- 4H-carborundum (P6_3mc, #186), interstitial silicon, in its lowest form at each charge: HSE (remark: not checked against measurements) change in charged-state formation energy at E_F = VBM, q = +2, hydrostatic ΔV/V = -1.5% 253 meV, change in charged-state formation energy at E_F = VBM, q = +2, hydrostatic ΔV/V = +1.5% -246 meV, formation energy at -2% (001) biaxial strain relative to the unstrained crystal, charge state +2, Fermi level at the valence band maximum 596 meV, formation energy at +2% (001) biaxial strain relative to the unstrained crystal, charge state +2, Fermi level at the valence band maximum -268 meV, ΔE_form (-1% strain, uniaxial stress ∥ [100], q = +2, E_F at VBM, most stable orientation) 220 meV, ΔE_form (+1% strain, uniaxial stress ∥ [100], q = +2, E_F at VBM, most stable orientation) -17 meV